DFT results

[HSE06] MgTiF6 [C2/m]: calculated smallest direct gap = 6.886 eV
[r²SCAN] Ba5Ta4O15 [P-3m1], +3% biaxial strain in the (0001) plane: static permittivity = 124.3 [experiment: unstrained Ba5Ta4O15 (P-3m1): static permittivity = 28 (ceramic, at 5.55 GHz)]
[SevenNet-l3i5 (machine-learned potential)] Rb5KO2Te [P4/mmm]: elastic constant C44 = 4.68 GPa, Poisson's ratio (Hill average) = 0.313, longitudinal speed of sound in a polycrystal = 2.764 km/s, transverse speed of sound in a polycrystal = 1.442 km/s, elastic Debye temperature = 141.1 K
[TPSS] HfNb3 [Fm-3m]: density of states within about 0.2 eV of the Fermi level = 1.649 states/eV per atom, mean Fermi velocity = 4.518 10⁵ m/s